Calculated properties

Crystal, Space group, Case, Functional, Remark, Substitution energy [eV]
mitrofanovite Pt3Te4, -, "substitutional boron on the tellurium site (site 2 of 2), 1 in 16", r²SCAN-L, -, 1.75
ZrTi3V8, P3m1, "Mg substituting for Ti (next to 1 Ti, 12 V and 3 Zr), 1 in 9", r2SCAN, -, 0.45
Ag2HgGeS4, I-42m, "O substituting for S, 1 in 16", LDA, doubtful: it includes the strain energy of another functional's geometry, -0.80
AgAlTe2, I-42d, "As substituting for Ag, 1 in 8", MACE-MPA-0 (machine-learned potential), -, 1.84
Sr2SnI6, "R-3m, No. 166", "substitutional bismuth on the tin site, 1 in 4", PET-OMat-S (machine-learned potential), doubtful: it includes the strain energy of another functional's geometry, 1.17
Mg2SiO4, "Cmc21, No. 36", "substitutional chromium on the magnesium site (4-fold site), 1 in 12", r2SCAN, -, 2.65
Rh2NiZn4, I4/mmm, "Al substituting for Zn, 1 in 16", PBEsol, -, -1.04
V6RhPt, Pm-3, "Pd substituting for Rh, 1 in 4", HSE06, -, 1.09